monoclinic HfO2, As-for-Hf substitution, charge +1, atom: Hf with 7 O at 2.03 to 2.28 Å, 3.8 Å from the defect by HSE06 ΔSCF on r2SCAN geometries (remark: such values missed their lab check, which had only other elements; the frozen core may make Hf's shifts 10 to 20% too large) => Hf 4f binding energy shift with respect to the pristine bulk 0.51 eV
monoclinic-phase (001) HfO2 on top of a-SiO2, Hf atom (bonded to 6 O at 2.02 to 2.32 Å and 1 Hf at 3.73 Å; 2.1 Å from the defect's centre; 1.4 Å into the monoclinic HfO2 from the interface) at an O vacancy (charge 0; 1.8 Å into the monoclinic HfO2 from the interface) in a stack by r2SCAN ΔSCF on HSE06 geometries (remark: atoms' shifts narrowly missed their lab check; one small model of the interface; the frozen core made Hf's shifts 21% too large in test molecules) => Hf 4f core-electron binding energy (CEBE) minus its mean inside the monoclinic HfO2 without the defect -0.38 eV